Simulation summary

Formula; Case; Functional; Remark; Result
C vacancy near the interface of SiO2 on 4H-SiC(11-20); 2.2 Å into the 4H-SiC from interface 2, at a site bonded to 4 Si; hybrid DFT (HSE06); "one site in one model; the defect moves or rebonds away from this site; this method missed its lab check"; defect effective U parameter centered on charge state +1 1.56 eV
interstitial O in a-InGaZnO4 at a reduced density of 5.24 g/cm³; at a site where it rests at charge 0 as a peroxide ion, with O bonded to Ga at 1.93 Å, Zn at 2.25 Å, In at 2.48 Å, and O bonded to Zn at 2.11 Å, In at 2.15 Å, Zn at 2.38 Å; HSE06 (relaxed in HSE06); "a learned potential made the glass; not checked against measurements, and a related check on crystals missed; one site in one model; a lower form of another sort isn't counted"; effective Hubbard correlation energy U of the defect -0.65 eV